Computed values

rutile magnesium fluoride (P4_2/mnm), P interstitial defect by DD-RSH-CAM => shortest P–F bond length, q = +5 1.58 Å, shortest P–F bond length, q = +3 1.53 Å, shortest P–F bond length, q = +2 1.60 Å, shortest P–F bond length, q = +1 1.74 Å, shortest P–F bond length, q = 0 1.61 Å, shortest P–F bond length, q = -1 1.71 Å
cubic calcium fluoride, substitutional P impurity at the F site by r2SCAN => shortest P–F bond length, q = +1 1.75 Å, displacement of P from the lattice site in charge state +1 0.44 Å, shortest P–F bond length, q = 0 1.92 Å, displacement of P from the lattice site in charge state 0 0.35 Å, shortest P–Ca bond length, q = -1 2.54 Å, displacement of P from the lattice site in charge state -1 0.01 Å